First-principles data

Formula & Case & Method & Q_Bader(Cl), q = -1 [e] \\
\hline
rock-salt lead monoselenide & Cl in an interstitial position (Cl_i) & r2SCAN+rVV10 & -0.68 \\